trigonal BaZnS2 (P3121); HSEsol; formation energy -1.6 eV per atom
monoclinic Ag2VO4 (C2/m); r2SCAN+U; net magnetic moment 0.0 μB per atom
cubic GaMo4S8; DFT-r2SCAN; calculated band gap 0.3 eV
tetragonal vanadium(IV) oxide sulfate (VO(SO4)) (P4/n); DFT-PBE; formation energy -1.7 eV per atom [observed: VO(SO4) (phase not stated): formation enthalpy = -1.936 eV/atom (298 K)]
rhombohedral CsPt2O3 (R-3m); r2SCAN+rVV10; density 8.73 g/cm³; energy above competing phases 42 meV/atom; cohesive energy 4.46 eV/atom
orthorhombic Sr2Fe2O5 (Pmc21); DFT-r2SCAN; net magnetic moment 0.0 μB per atom
tetragonal BaCrF4 (I4/mcm); DFT-PBE; largest atomic moment 2.97 μB; magnetisation 0.00 T; lead of parallel spins over the best other order -4 meV per magnetic atom
monoclinic La2CuInO6 (P21/c); DFT-r2SCAN; volume 13 Å³ per atom
cubic SBrCl3 (I-43m); r2SCAN+D4; formation energy -0.2 eV per atom
delafossite platinum cobaltate; DFT-r2SCAN; volume 10 Å³ per atom
rhombohedral cesium hexafluoroniobate (CsNbF6) (R-3); PBE0; calculated band gap 8.5 eV
tetragonal AgGaSiS4 (I-4); HSEsol; calculated band gap 3.6 eV
YRe4B4 (P42/n); DFT-PBE; shear modulus 107 GPa; Young's modulus 281 GPa
trigonal Cr4CN2Cl2 (P-3m1); r2SCAN+rVV10; volume 12 Å³ per atom
triclinic LuBiO4 (P-1); DFT-r2SCAN; volume 13 Å³ per atom
monoclinic InCrBr3 (P21/c); r2SCAN+rVV10; largest atomic moment 3.51 μB; magnetisation 0.00 T; lead of parallel spins over the best other order -4 meV per magnetic atom